Computed values

Formula  Symmetry  Theory  Mean distance from Nb to its 7 nearest neighbours [Å]  Mean distance from Ta to its 7 nearest neighbours [Å]
PtTaNbS4Se2  Cm  r2SCAN+D3(BJ)  2.543  2.535